First-principles data

the reaction MoCp2Cl2* + Si* → MoCp2Cl* + SiCl* on Mo(110) | rev-vdW-DF2 (remark: the barrier may be too low, as DFT didn't follow the whole path; the barrier may be far too high, as the path may not begin at the reactant's lowest pose) | Mo-Cl distance in the transition state (breaking bond): 3.57 Å | Cl-Si distance in the transition state (forming bond): 2.15 Å | magnitude of the transition state's imaginary frequency (rigid slab): 36 cm-1 | net Bader charge on the adsorbate in the transition state: -1.37 e | zero-point correction to the forward barrier: 0.04 eV